Simulation summary

zircon-type hafnium orthosilicate, vacancy-Ti pair (V_Hf–Ti_Hf), charge -1, spin 1/2, about C1 symmetry, nucleus: Si with 4 O at 1.61 to 1.69 Å, 1.69 Å from the atom with the most spin
functional: DD-PBE0 on HSE06 geometries
remark: this charge is never the stable one
local spin population from Voronoi analysis: -0.004 electrons

4H-silicon carbide, Mo at the Si position (Mo_Si), 4H polytype, charge -1, spin 3/2, on the quasi-cubic site of Si, about Cs symmetry, nucleus: Si with 4 C at 1.85 to 1.89 Å, 3.11 Å from the atom with the most spin, mean of 2 alike
functional: PBEsol on HSE06 geometries
local spin population from Voronoi analysis: 0.035 electrons

bixbyite indium sesquioxide, F-Mg pair (Fᵢ–Mg_In), charge -1, spin 1/2, on the In site with 6 O at a mean 2.18 Å, about C1 symmetry, nucleus: F with 2 In at 2.13 to 2.16 Å and 1 O at 2.33 Å, part of the defect, 2.33 Å from the atom with the most spin
functional: PBEsol on HSE06 geometries
remark: a lower, rearranged state exists
local spin population from Voronoi analysis: 0.071 electrons

monoclinic HfO2 (space group P21/c), Sc on Hf's site next to Ta on Hf's site, charge -1, spin 1/2, about C1 symmetry, nucleus: Ta with 7 O at 2.01 to 2.24 Å, part of the defect and with the most spin
functional: r2SCAN on HSE06 geometries
local spin population from Voronoi analysis: 0.642 electrons

indium(III) phosphide (InP), vacancy-P pair (V_In–P_In), charge 0, spin 1/2, about Cs symmetry, nucleus: P with 4 In at 2.56 to 2.58 Å, 4.07 Å from the atom with the most spin, mean of 2 alike
functional: PBEsol on HSE06 geometries
remark: a lower, rearranged state exists
local spin population from Voronoi analysis: 0.046 electrons

germanium (Ge), In-vacancy complex (V_Ge–In_Ge), at the measured lattice, charge -2, spin 1/2, about C2h symmetry, nucleus: Ge with 4 Ge at 2.44 to 2.46 Å, 2.46 Å from the atom with the most spin, mean of 4 alike
functional: PBEsol on HSE06 geometries
remark: probably depends on the cell's size; sensitive to the k-mesh
local spin population from Voronoi analysis: 0.021 electrons

gallium(III) phosphide (GaP), vacancy-Te pair (V_Ga–Te_P), charge +1, spin 3/2, about C3v symmetry, nucleus: Ga with 4 P at 2.35 to 2.37 Å, 2.36 Å from the atom with the most spin, mean of 3 alike
functional: DD-PBE0 on HSE06 geometries
remark: the ground state is unsure
local spin population from Voronoi analysis: 0.016 electrons

hexagonal lanthanum(III) oxide (space group P-3m1), Zr-F pair (Zr_La–F_O), charge +1, spin 1/2, on the O site with 6 La at a mean 2.73 Å, about C1 symmetry, nucleus: La with 7 O at 2.31 to 2.80 Å, 3.73 Å from the atom with the most spin
functional: DD-PBE0 on HSE06 geometries
local spin population from Voronoi analysis: 0.008 electrons

diamond cubic Si (space group Fd-3m), Sb on Si's site next to Se on Si's site, charge 0, spin 1/2, about C3v symmetry, nucleus: Si with 4 Si at 2.36 Å, 4.46 Å from the atom with the most spin, mean of 3 alike
functional: r2SCAN on HSE06 geometries
remark: probably depends on the cell's size
local spin population from Voronoi analysis: 0.002 electrons

HZO (HfZrO₄) (space group Pc), vacancy-Sc pair (V_O–Sc_Hf), polar orthorhombic phase, Hf and Zr in alternate (001) planes, charge +2, spin 1/2, on the O site with 2 Hf and 1 Zr at a mean 2.11 Å, about C1 symmetry, nucleus: Hf with 7 O at 2.06 to 2.26 Å, 3.16 Å from the atom with the most spin
functional: PBEsol on HSE06 geometries
local spin population from Voronoi analysis: -0.004 electrons

rutile SnO2 (space group P42/mnm), Ga on Sn's site next to Zn on Sn's site, charge -2, spin 1/2, about Cs symmetry, nucleus: Sn with 6 O at 2.06 to 2.07 Å, 4.82 Å from the atom with the most spin, mean of 2 alike
functional: PBEsol on HSE06 geometries
local spin population from Voronoi analysis: 0.000 electrons

β-silicon nitride, Re at the Si position (Re_Si), charge 0, spin 1/2, about Cs symmetry, nucleus: Si with 4 N at 1.72 to 1.73 Å, 5.28 Å from the atom with the most spin, mean of 2 alike
functional: DFT-HSE06
local spin population from Voronoi analysis: 0.001 electrons
integrated p spin density inside the atomic PAW sphere: 0.001 electrons

monoclinic zirconium oxide, O-Hf pair (Oᵢ–Hf_Zr), charge +1, spin 1/2, about C1 symmetry, nucleus: Hf with 8 O at 2.04 to 2.81 Å, part of the defect, 2.81 Å from the atom with the most spin
functional: DFT-HSE06
remark: this charge is never the stable one
local spin population from Voronoi analysis: -0.002 electrons
integrated p spin density inside the atomic PAW sphere: 0.001 electrons
Nd↑ − Nd↓ in the atom's PAW sphere: -0.004 electrons